Task: estimate the HSE result for a (100)-oriented surface of Na2MgSnSe4 (space group I-4, No. 82) (10.3 Å thick).
Answer: theoretical E_g (direct) 2.700 eV

Task: estimate the HSEsol result for a (100)-oriented surface of Cs2AgAuCl2Br4 (space group I4/mmm, No. 139) (15.1 Å thick).
Answer: theoretical E_g (direct) 1.896 eV